Benchmark for HgN3 (P21/c)

Formation energy. Calculations give 0.532 eV/atom with r2SCAN+rVV10, 0.374 eV/atom with vdW-DF-cx and 0.423 eV/atom with PET-OMat-S+D3(BJ) (machine-learned potential). Measurements give 592 kJ/mol for Hg2(N3)2, or 0.767 eV/atom (formation enthalpy, 298 K).